Calculated properties

Calculations on the point defect V_N⁰ in Ti9C2N4 (P-3c1) (in the nitrogen-rich limit) with r²SCAN yield a formation energy of 3.84 eV.

Calculations on CaMn8O16 (Pc) with a learned potential, on slabs that it relaxed and DFT didn't yield a weighted surface energy ⟨γ⟩ from the Wulff construction (slabs optimised with an ML potential, not with DFT) of 1.04 J/m^2, a Wulff area fraction of the main facet family from slabs relaxed with a machine-learning potential but not with DFT of 25 %, a Wulff shape flatness (MLIP-relaxed slabs, no DFT relaxation) of 1.06, an equilibrium morphology elongation (slabs optimised with an ML potential, not with DFT) of 1.59 and an equilibrium morphology sphericity (slabs optimised by ML potential, not by DFT) of 0.89.

With r²SCAN, we obtain for Ta (Im-3m) a theoretical density of 16.65 g/cc, an atomization energy per atom of 7.96 eV atom⁻¹ and a DOS at E_F of 1.226 per eV per atom. When it is measured, the density is 16.67 g/cm³ (293 K, X-ray) and the cohesive energy is 187 kcal/mol (298 K).

Calculations on ordered LiMg0.5Zn0.5N (R3m) with HSE yield a computed electronic band gap of 2.64 eV.

Calculations on LaCoAl4 (Pmma) with r²SCAN yield a minimum swap energy ΔE_swap over pairs of unlike atoms of 2.50 eV.

With r²SCAN, we obtain for La2Rh4Zn3 (Cmce) a shear modulus of 37 GPa and a Young's modulus of elasticity of 101 GPa.

With r²SCAN, we obtain for a (0001)-oriented NaPd3B surface (P6/mmm) a ΔE_ads of undissociated H2S at the r²SCAN level of -0.73 eV.

Calculations on Tm2InTe (R-3m) with r²SCAN yield a cell volume per atom of 28.2 Å³/atom.

Calculations on a (211)-oriented Ho2Pd2Pb surface (P4/mbm) with r²SCAN yield a work function of 3.63 eV.

Calculations on Ni4PdPt3 (P4mm) with r²SCAN yield a net magnetic moment μ of 0.59 μB/atom.

With r²SCAN, we obtain for FeCo3Al2 (P-3m1) a shear modulus of 117 GPa and a Young's modulus of elasticity of 293 GPa.

With r²SCAN, we obtain for LiCuGa (P63/mmc) a theoretical density of 5.72 g/cc, a formation energy ΔE_cp relative to the most competing phases of 37 meV/atom, an atomization energy per atom of 3.00 eV atom⁻¹ and a DOS at E_F of 0.27 per eV per atom.

With r²SCAN+rVV10, we obtain for shandite Rh3Sn2S2 (R-3m) (remark: the magnetic order is undecided) a maximum magnetic moment on an individual atom of 0.14 μ_B, a spontaneous magnetization of 0.05 T, a modulus of the electron spin polarization P(E_F) of 5 % and an energy of the lowest non-ferromagnetic order relative to the ferromagnetic state of 3 meV per magnetic atom.

With HSE, we obtain for TiO(SO4) (Pnma) a computed electronic band gap of 3.77 eV.

Calculations on aluminum incorporated on the bismuth sublattice in bismuth tin oxide Bi12SnO20 (I23) with the study of a defect (r²SCAN, against HSE06's band edges) yield an E_form (mid-gap Fermi level, growth conditions favoring the defect) of 1.51 eV and a defect formation energy at mid-gap on the lowest-energy site under the most favorable growth conditions of 1.51 eV.

With r²SCAN, we obtain for a (-111)-oriented Zn8Ge4Si4BiP15 surface (P1) a surface energy per unit area of 0.95 J/m^2.